## Ta3Sn intermetallic (Pm-3n, No. 223), +3% uniaxial strain along [111]
HSE03 results
calculated band gap: 0.00 eV
observed: unstrained Ta3Sn (A15, Pm-3n): band gap 0 eV (a metal, no gap)

## beta-lead dioxide, +0.5% biaxial strain in the (110) plane
GGA-PBEsol results
energy relative to the unstrained cell: 0.730 meV/atom
mean in-plane stress, positive in tension: 1.747 GPa

## h-tungsten trioxide (P6/mmm, No. 191), +2.25% shear strain between [1-100] and [0001]
r²SCAN results
calculated smallest direct gap: 1.730 eV
observed: unstrained WO3 (P21/c): smallest direct gap 3.5 eV (direct optical gap, photoelectrochemical)

## InAl3NAs3 (Pmm2)
BEEF-vdW results
transverse speed of sound in a polycrystal: 3.016 km/s
elastic Debye temperature: 363.9 K

## MnCuCoAl (F-43m)
r²SCAN+rVV10 results
volume: 12.3 Å³/atom

## CS14 (R-3m, No. 166), at 3 GPa
r²SCAN+D3(BJ) results
calculated band gap: 2.52 eV

## lithium hafnium chloride LiHf2Cl6 (P-31m, No. 162), at 2 GPa
GGA-PBEsol results
density of states within about 0.2 eV of the Fermi level: 0.735 states/eV per atom

## yttrium oxide Y5O (R-3m, No. 166)
GGA-PBEsol results
density of states within about 0.2 eV of the Fermi level: 0.891 states/eV per atom
shear modulus (Hill average): 30.38 GPa
Young's modulus (Hill average): 77.12 GPa
elastic constant C11: 115.5 GPa
elastic constant C12: 32.04 GPa
elastic constant C13: 22.74 GPa

## CdTaNi2 intermetallic (P4/mmm, No. 123)
HSE results
bulk modulus: 143 GPa

## BeHgZn2S3Se (Cm, No. 8)
GGA-PBEsol results
formation energy: -0.62 eV/atom

## copper thallium sulfide CuTlS2 (P-4m2, No. 115)
r²SCAN results
elastic constant C44: 30.00 GPa
Poisson's ratio (Hill average): 0.343
longitudinal speed of sound in a polycrystal: 3.899 km/s
transverse speed of sound in a polycrystal: 1.908 km/s
elastic Debye temperature: 226.7 K

## 4H-zinc sulfide (P63mc, No. 186), +0.5% biaxial strain in the (11-20) plane
GW (G₀W₀@r²SCAN) results
calculated smallest direct gap: 3.469 eV
median energy of the optical transitions: 7.650 eV
observed: unstrained ZnS (4H, P63mc): band gap 3.85 eV